Calculated properties

At the HSE06@PBE level, a (0001)-oriented surface of α-quartz germanium oxide (P3₂21) (thickness t = 5.7 Å) shows an ionization potential of 9.47 eV. At the DFT (PBEsol) level, a (100)-oriented surface of ScTaO₄ (scandium orthotantalate) (Cmmm) (thickness t = 10.0 Å) shows a mean distance to the nearest neighbour of 1.931 Å, a distance between the film's outermost nuclei of 9.335 Å and a shortest distance between two atoms of 1.832 Å. At the DFT (PBE) level, In₂Bi (P6̄m2) shows a calculated band gap of 0.00 eV. At the DFT (PBEsol) level, NaLiV₂O₆ (C2/c) shows a mean distance from Na to its 6 nearest neighbours of 2.413 Å and a mean distance from Li to its 6 nearest neighbours of 2.347 Å. According to DFT-LDA, a sheet of TaSTe (R3m) (4 layers) has a density of states within about 0.2 eV of the Fermi level of 0.931 states/eV per atom. According to r2SCAN meta-GGA, CdHg₃Te₄ (Pmm2) has a calculated gap between filled and empty levels of 0.000 eV. At the rev-vdW-DF2 level, an ultrathin sheet of hexagonal molybdenum(IV) telluride (layer number N = 1) shows a mean distance to the nearest neighbour of 2.729 Å, a height between the outermost atoms of 3.629 Å and a lattice constant a of 3.530 Å. At the PBE+D3(BJ) level, the (010) surface of Ga2Al3Sb5 (Cm) (6.6 Å film) shows an ionization potential of 4.85 eV. According to optB88-vdW, SnGeSeTe (Pm) has a formation energy of -0.28 eV/atom. According to DFT (PBEsol), a (112̄0)-oriented surface of Ga₃PAsSb (P3m1) (thickness t = 4.1 Å) has a mean distance to the nearest neighbour of 2.388 Å, a distance between the film's outermost nuclei of 2.986 Å and a shortest distance between two atoms of 2.291 Å. At the DFT (PBE) level, ZrSi2N4 (Cc) shows a mean distance from Zr to its 4 nearest neighbours of 2.116 Å. According to DFT-LDA, S-phase MgCuAl₂ has a density of states within about 0.4 eV of the Fermi level of 0.263 states/eV per atom. At the PBE+D4 level, a (100)-oriented surface of Ga₄AlAs₅ (I4̄) (thickness t = 18.0 Å) (remark: doubtful: it includes the strain energy of another functional's geometry) shows a surface energy of 1.15 J/m2. According to DFT (PBEsol), a (100)-oriented surface of SrCuNiAs₂ (I4̄m2) (thickness t = 4.1 Å) has a surface energy of 0.87 J/m2. According to BLYP, Ni₂HfTiO₆ (R3) has a largest spin moment on one atom of 1.546 μB. At the DFT (PBEsol) level, Sc₂In₃AlN₆ (C2/m) shows a formation energy of -0.76 eV/atom.